DFT results

Task: estimate the HSE06-D3(BJ)//r2SCAN+rVV10 result for the reaction O-H* + TiI4 → O-TiI3* + HI on a-SiO₂ with an OH site density of 4.1 sites/nm² (A = 1.45 nm² per cell) (remark: r2SCAN+rVV10 missed its lab check on barriers; a lower path may exist; one patch of a glass that a learned potential made; the slab has a lower form).
Answer: reaction barrier from the adsorbed state 0.44 eV and apparent barrier (transition state vs. separated reactants) -0.63 eV

Q: What does r2SCAN give for an In atom (bonded to 6 O; 3.80 Å from the defect) at an O vacancy (charge 0; the missing O was bonded to 2 Ga and 1 Zn; nearest metals Ga at 1.3 Å, Ga at 1.3 Å, Zn at 3.0 Å, Zn at 3.0 Å and Zn at 3.5 Å) in non-crystalline In–Ga–Zn oxide with [In]:[Ga]:[Zn] = 1:3:6 (remark: such values missed their lab check, which had only other elements; a learned potential made the glass; includes a lasting rearrangement of the glass)?
A: The QCC C_Q for In-115 is -232 MHz and the asymmetry ηQ of the quadrupole coupling tensor is 0.34.

Task: estimate the transition-state theory on HSE06-D3(BJ)//r2SCAN+rVV10 result for the reaction GeH4 → GeH3* + H* on a-HfO₂ with an OH site density of 6.7 sites/nm² (A = 1.19 nm², P = 10 Pa) (remark: r2SCAN+rVV10 missed its lab check on sticking probabilities; one patch of a glass that a learned potential made; the product can fall back, so it assumes a further step that takes 1 s; the product is barely a minimum; with estimated vibrations).
Answer: log10 of the net rate per site in s⁻¹ at 150 °C, for this reaction in the absence of competing ones -23.7, log10 of the net rate per site in s⁻¹ at 250 °C, for this reaction in the absence of competing ones -21.8, log10 of the net rate per site in s⁻¹ at 350 °C, for this reaction in the absence of competing ones -20.5 and log10 of the net rate per site in s⁻¹ at 450 °C, for this reaction in the absence of competing ones -19.5

Task: estimate the r2SCAN + Kubo-Greenwood on PBEsol geometries result for randomly placed Mo vacancies in MoSi2 in I4/mmm (3.2 per 100 lattice sites, or 10% of the Mo sites, atoms at rest, averaged over directions) (remark: not checked against measurements; over 15% unsure, as the sampled cells differ; the extrapolation to zero broadening is over 20% unsure; the cells have too few levels near the Fermi level for a sure extrapolation; the true value may be far higher, owing to localization; the host has few or slow carriers, so it may be off severalfold).
Answer: residual electrical resistivity 710 micro-ohm cm and specific residual resistivity of the defects ρ0/c 220 μΩ cm per % of sites

Task: estimate the r2SCAN-D4//ωB97X-D3(BJ) result for dissociative electron attachment to gas-phase MoO₂H₂ yielding MoO₂H⁻ + H (remark: not checked against measurements).
Answer: Eth (thermochemical, 0 K) 0.86 eV

Q: What does r2SCAN give for interstitial Nb in amorphous Ti₄₂C₁₇N₄₁ (largest interstitial voids as initial sites, relaxed, arithmetic mean over sites) (remark: a learned potential made the glass)?
A: The net atomic charge of Nb from Bader analysis, saddle point of the easiest hop is 1.67 e, the volume assigned to niobium by Bader partitioning at the transition state of the lowest-activation-energy hop is 13.4 Å^3, the Nb magnetic moment at the saddle point of the easiest hop is 0.0 μB and the nearest-neighbor distance of Nb at the saddle point of the lowest-barrier hop is 2.06 Å.

Q: What does r2SCAN molecular dynamics give for one impact of a neutral 25 eV He atom on uncovered W(100) substrate (incident along the normal, on a line that passes 1.27 Å from W at the top and 1.01 Å from W 1.5 Å below the top, slab at 0 K) (remark: one trajectory, not a mean)?
A: The maximum depth reached by the incident He (zero at the highest slab atom, positive into the slab) is 0.69 Å, the minimum projectile–W distance along the trajectory is 1.02 Å and the max. recoil energy (target W atoms) is 1.91 eV.

Q: What does r2SCAN+rVV10 give for one CH4 molecule in Si₂₇C₁₈O₄₅H₅₄ supercell representing low-k OSG (SiCOH) with 2 terminal methyls per 3 Si (at rest in the deepest energy well of a single cell, centered 2.68 Å from the closest atom of the undisturbed matrix, with a closest H–H contact of 2.36 Å) (remark: the glass is a bond-switching model)?
A: The highest harmonic normal-mode frequency of the gas species with the glass network fixed is 3160 cm⁻¹, the ω_harm of the guest (2nd highest mode, fixed host) is 3150 cm⁻¹, the 3rd highest harmonic frequency from the guest-only partial Hessian is 3140 cm⁻¹, the harmonic vibrational frequency of the guest's 4th highest mode with the glass atoms frozen is 3020 cm⁻¹, the harmonic vibrational frequency of the guest's 5th highest mode with the glass atoms frozen is 1540 cm⁻¹ and the harmonic vibrational frequency of the guest's 6th highest mode with the glass atoms frozen is 1540 cm⁻¹.

Q: What does transition-state theory on rev-vdW-DF2//r2SCAN+rVV10 give for the reaction C4H12NSi* + H2 → C4H13NSi + H* at a full inhibitor layer of bis(dimethylamino)dimethylsilane (bound by SiMe2(NMe2)2 + H* → SiC4H12N* + C2H7N; 2.0 per nm²) on a-TiO₂ with an OH site density of 4.1 sites/nm² (A = 1.46 nm², P = 10 Pa) (remark: r2SCAN+rVV10 missed its lab check on layers' densities and losses; one patch of a glass that a learned potential made; the saddle covers only part of the step; with estimated vibrations)?
A: The log10 of the surface reaction rate constant relative to the adsorbed state, k in s⁻¹, T = 250 °C is -8.9.

Q: What does PBE0-D3(BJ)//ωB97X-D3(BJ) give for the reactant complex of the gas-phase oxidative addition Ir(C2H4)Cp + HCl → IrH(C2H4)CpCl (singlet state) (remark: not checked against measurements)?
A: The relative enthalpy at 298 K (vs. separated reactants) is -50.3 kJ mol⁻¹.

Q: What does HSE06 on r2SCAN geometries give for an O atom (bonded to 4 In; 3.58 Å from the defect) at an O vacancy (charge 0; the missing O was bonded to 1 In, 1 Ga and 1 Zn; nearest metals In at 1.8 Å, Zn at 1.9 Å, Ga at 2.3 Å, In at 2.9 Å and In at 3.5 Å) in amorphous InGaZnO₄ (a-InGaZnO₄) (remark: such values missed their lab check; a learned potential made the glass)?
A: The C_Q(¹⁷O) is -2.53 MHz.

Q: What does r2SCAN on HSE06 geometries give for a nitrogen interstitial in beta-gallium oxide in C2/m (charge +1, spin 1, about Cs symmetry, nucleus: Ga with 4 O at 1.83 to 1.86 Å, 3.08 Å from the atom with the most spin) (remark: the sign means little, as η is near 1)?
A: The CQ(⁶⁹Ga) is -15.7 MHz.

Q: What does r2SCAN+rVV10 give for the band of the symmetric Si-H stretch of SiH2 bonded to two Ge (one mode per cell) at the reacting site after the step SiH2(g) → SiH2* (at neighbouring atoms of two dimers in one row (bare Ge and bare Ge)) on bare Si(001)-2×1 (in-plane cell area of 2.4 nm²) (remark: the product may have lower forms)?
A: The bond length averaged over the stretching bonds is 1.491 Å and the Cartesian spring constant between the bonded atoms along the internuclear axis is 16.3 eV/Å².

Task: estimate the harmonic transition-state theory on r2SCAN+rVV10//rev-vdW-DF2 result for Si₂H₆(ads) → SiH₃SiH₂(ads) + H(ads) on Mo(110) at an O precoverage of 8.0 nm⁻² (in-plane cell area 1.12 nm²) (remark: the same calculation in rev-vdW-DF2 missed its lab check on clean surfaces' barriers; the layer rearranges into a higher form than its reference, and a lower one may exist).
Answer: log10 of the reactive sticking probability at 300 °C, assuming no blocking by the layer 0.0

Q: What does PBEsol on r2SCAN+rVV10 geometries give for a rutile cell of 16 TiO₂ formula units in which 1 Ba and 2 Ta occupy Ti sites (most stable of the configurations tested, unstressed P1 structure, axes as in ideal rutile with a ≤ b) (remark: not checked against measurements; the rutile cell is partly reconstructed; the rutile cell can't hold a distortion that may lower it)?
A: The ⟨Z*aa⟩ of Ba is 2.85 e, the mean Born effective charge Z*bb of Ba is 2.99 e, the average Born effective charge of Ba along the c axis is 3.41 e, the ⟨Z*aa⟩ of O is -2.86 e, the mean Born effective charge Z*bb of O is -2.92 e and the average Born effective charge of O along the c axis is -3.44 e.

Q: What does r2SCAN ΔSCF on r2SCAN+rVV10 geometries give for a Ge atom (in GeH2; bonded to 2 H, and to 2 Ru of the surface) of reacted GeH4 (split into GeH2 (on Ru) and 2 × H (on Ru)) on clean RuAl(110) (surface concentration Γ = 1.00 nm⁻²) (remark: not checked against measurements; a 3p hole stands in for the 3d one; other products may be lower)?
A: The ΔEB(Ge 3d5/2) relative to Ge bound to 4 H in GeH₄(g), with the adsorbate-free work function φ added to the Fermi-referenced EB is -3.63 eV, the initial-state contribution to ΔCEBE(Ge 3d5/2) w.r.t. Ge bonded to 4 H in an isolated GeH₄ molecule, with the work function φ of the adsorbate-free slab added is 0.00 eV and the relaxation contribution to the Ge 3d5/2 chemical shift relative to Ge bonded to 4 H in the free GeH₄ molecule, after addition of the adsorbate-free substrate's work function is -3.63 eV.

Task: estimate the transition-state theory on HSE06-D3(BJ)//r2SCAN+rVV10 (no better than guessing on published processes) result for the initial uptake of B2H6 with no inhibitor on Cl/Si(100)-(2×1) (1 Cl per dimer atom) vs a-SiO₂ (OH density 4.1 nm⁻²) (p_precursor = 10 Pa) (remark: r2SCAN+rVV10 missed its lab check on sticking probabilities; first steps on ideal surfaces, not a film's selectivity; one patch of a glass that a learned potential made; the limits are for a further step that takes 1 s or no time; the slab has a lower form; this approach missed its lab check on selectivity).
Answer: lower bound on log10 of the ratio of the uptake rate on Cl-terminated Si to that on SiO₂ at 400 °C -14.9, lower bound on log10 of the ratio of the uptake rate on Cl-terminated Si to that on SiO₂ at 500 °C -14.7, lower bound on log10 of the ratio of the uptake rate on Cl-terminated Si to that on SiO₂ at 600 °C -14.5, upper bound of log₁₀ of the uptake rate on chlorine-terminated silicon relative to SiO₂ at 400 °C -7.9, upper bound of log₁₀ of the uptake rate on chlorine-terminated silicon relative to SiO₂ at 500 °C -6.8 and upper bound of log₁₀ of the uptake rate on chlorine-terminated silicon relative to SiO₂ at 600 °C -5.9

Q: What does LAK on r2SCAN geometries give for an O atom (bonded to 2 In and 1 Ga; 3.96 Å from the defect) at interstitial H (charge +1; as a hydroxyl; nearest metals In at 2.6 Å, Ga at 2.8 Å, In at 2.8 Å, Ga at 3.0 Å and Ga at 3.0 Å) in amorphous oxide of In and Ga in the atomic ratio 1:1 (remark: such values missed their lab check; a learned potential made the glass)?
A: The C_Q(¹⁷O) is 5.09 MHz.

Q: What does r2SCAN+rVV10 give for ZrO₂ in space group Pca2₁ (No. 29) ((111) film, εxx = εyy = -2%)?
A: The volumetric mass density is 6.180 g/cm^3 and the effective polar vibrational mode frequency is 320 cm⁻¹.

Q: What does r2SCAN-D4//ωB97X-D3(BJ) give for the gas-phase oxygen transfer MoCp2 + N2O → MoOCp2 + N2 (remark: the same calculation in ωB97M-V missed its lab check on activation energies; spin-contaminated)?
A: The enthalpy of activation at 298 K (singlet pathway, from separated reactants) is -78.5 kJ mol⁻¹.

Q: What does ωB97X-D3(BJ) give for the ligand-exchange pathway from AlH(CH₃)₂ + Al(C₂H₅)₃ to Al(C₂H₅)(CH₃)₂ + AlH(C₂H₅)₂ in the gas phase?
A: The entropy of reaction at 298 K and 1 bar is 13.5 J/(mol K) and the ZPE contribution to the enthalpy of reaction is 0.4 kJ mol⁻¹.

Q: What does harmonic transition-state theory on rev-vdW-DF2 give for the reaction PtF6* + Si* → PtF5* + SiF* on Si-terminated PtSi(011) (axes b < a < c) (remark: this method missed its lab check on barriers; the surface itself rearranges; DFT didn't follow the whole path)?
A: The lg(kf/s⁻¹) at 200 °C, site-normalised, unit coverages is 4.2, the lg(kf/s⁻¹) at 300 °C, site-normalised, unit coverages is 5.6, the lg(kf/s⁻¹) at 400 °C, site-normalised, unit coverages is 6.6 and the log10 of the reverse reaction rate per site in s⁻¹ at unit coverages and 300 °C is -14.4.

Q: What does scalar-relativistic r2SCAN give for a neutral Cl atom interacting with a neutral Xe atom in vacuum (lowest electronic state found, unrestricted calculation)?
A: The number of spin-up minus spin-down electrons with the atoms 0.7 Å apart is 3, the number of spin-up minus spin-down electrons with the atoms 0.8 Å apart is 3, the number of spin-up minus spin-down electrons with the atoms 0.9 Å apart is 1, the number of spin-up minus spin-down electrons with the atoms 1 Å apart is 1, the number of spin-up minus spin-down electrons with the atoms 1.1 Å apart is 1 and the number of spin-up minus spin-down electrons with the atoms 1.2 Å apart is 1.

Q: What does r2SCAN ΔSCF on r2SCAN+rVV10 geometries give for a surface Al atom (bonded to 3 N, and to F of the adsorbate; level with the adsorbate-free surface's top heavy atom; Al-N 1.81 to 1.90 Å, Al-adsorbate F 1.82 Å; one of 2 alike) beside intact adsorbed WF6 on clean AlN(101̄0) (surface concentration Γ = 1.08 nm⁻²) (remark: its lab check passed, but had no case like this; partly dissociated, with a bond stretched by over 18%; its calibration, in a metal, may not carry over; at best metastable, as a reacted form is lower)?
A: The Al 2p3/2 XPS binding energy referred to the vacuum level of the surface before adsorption and calibrated to a single measured peak is 78.40 eV.

Task: estimate the LAK on r2SCAN geometries result for a hydroxyl's O at interstitial H (charge -1; with two electrons trapped on metals) in non-crystalline In–Ga–Zn oxide with [In]:[Ga]:[Zn] = 3:2:1 (remark: such values missed their lab check; a learned potential made the glass; some sites may ionize in a larger cell; some sites include a lasting rearrangement of the glass; most sites are probably less stable than at charge +1).
Answer: average absolute ¹⁷O quadrupole coupling constant C_Q for 8 sites 5.76 MHz, 8-site minimum of the magnitude of C_Q = eQV_zz/h for O-17 4.28 MHz, maximum absolute nuclear quadrupole coupling constant C_Q of oxygen-17 among 8 sites 6.58 MHz and 1σ spread in the magnitude of C_Q(¹⁷O) across 8 sites 0.87 MHz

Task: estimate the PBEsol on HSE06 geometries result for a boron substitutional on silicon next to a boron substitutional on silicon in beta-silicon nitride in P6₃/m (-1 charge state, S = 1/2, symmetry close to Cs).
Answer: sum of B atomic spin populations -0.01 electrons, sum of N atomic spin populations 1.00 electrons and sum of Si atomic spin populations 0.01 electrons

Task: estimate the r2SCAN result for an O atom (bonded to 3 In and 1 Ga at 1.89 to 2.40 Å) in non-crystalline In–Ga–Zn oxide with [In]:[Ga]:[Zn] = 4:1:1 (non-defective cell, melt-quench realization 4) (remark: such values missed their lab check; a learned potential made the glass).
Answer: C_Q(¹⁷O) -1.73 MHz and asymmetry ηQ of the quadrupole coupling tensor 0.45

Task: estimate the r2SCAN ΔSCF on r2SCAN+rVV10 geometries result for an O atom (bonded to F and 2 Al of the surface) of reacted atomic O (turned into FO (with F from the slab, on Al)) on fluorinated α-Al2O3(0001), with 15.3 bridging F per nm² (coverage 0.73 per nm²) (remark: its lab check passed, but had no case like this; other products may be lower; less sure, as electrons probably drifted into a level that the hole pulls down).
Answer: O 1s XPS binding energy referred to the vacuum level of the surface before adsorption and calibrated to a single measured peak 540.44 eV, O 1s binding energy shift relative to the substrate peak 2.19 eV and final-state contribution to the O 1s core-level shift relative to the substrate peak 0.18 eV

Q: What does ωB97M-V//ωB97X-D3(BJ) give for the gas-phase dissociation SiCl3I → SiCl2I + Cl (remark: not checked against measurements)?
A: The 0 K bond dissociation energy is 4.60 eV.

Task: estimate the r2SCAN+rVV10 result for ML-MoS₂ with a substitutional O density of 2.9 nm⁻² on S sites (surface area of 1.40 nm² per cell).
Answer: vacuum level shift relative to the unmodified surface, referenced to the electrostatic potential deep in the slab 0.29 eV

Task: estimate the harmonic transition-state theory on r2SCAN+rVV10//rev-vdW-DF2 result for CH₂CH* dissociation into CH₂* and CH* on Co(0001) (remark: the same calculation in rev-vdW-DF2 missed its lab check on barriers).
Answer: lg(k_fwd/s⁻¹) at 200 °C 4.2, lg(k_fwd/s⁻¹) at 300 °C 5.7, lg(k_fwd/s⁻¹) at 400 °C 6.8 and log10 of the reverse reaction rate per site in s⁻¹ at unit coverages and 300 °C 8.8

Q: What does CCSD(T)//PBE0-D3(BJ) give for the gas-phase reaction SiPh(OMe)3 + NH3 → Si(NH2)(OMe)3 + C6H6 (remark: not checked against measurements; the barrier from the reactants' complex may be much higher)?
A: The one-step enthalpic barrier at 298 K, measured from the isolated reactants is 190.0 kJ mol⁻¹.